NaSrCrF6 (space group P21/c) by r2SCAN+U => m$_e$* (16° from [100]) 4.3 m_0, m$_e$* (16° from c*) 13 m_0, electron effective mass along b 27 m_0
RhCdIO$_6$ (space group No. 163) by r2SCAN => m$_e$* 0.56 m_0